DFT results

Task: estimate the HSE06 result for the S–vacancy complex (SN–VN) in wurtzite AlN (P6_3mc, no. 186) (charge +1, spin 1/2, about C1 symmetry, nucleus: Al with 2 N at 1.87 to 1.88 Å and 1 S at 2.27 Å, with the most spin) (remark: the isotropic part lacks core polarization).
Answer: ²⁷Al isotropic hyperfine coupling constant 286 MHz and ²⁷Al anisotropic hyperfine constant b (A∥ = a + 2b) 22.4 MHz

Task: estimate the HSE06 result for the Ge–Mg complex (GeAl–MgAl) in sapphire (Al2O3) (charge +1, spin 1/2, about C1 symmetry, nucleus: Al with 6 O at 1.79 to 2.22 Å, 2.22 Å from the atom with the most spin) (remark: HSE06, which gave the structure, may spread the hole too far; the isotropic part lacks core polarization).
Answer: ²⁷Al isotropic hyperfine coupling constant -18.0 MHz and ²⁷Al anisotropic hyperfine constant b (A∥ = a + 2b) 1.17 MHz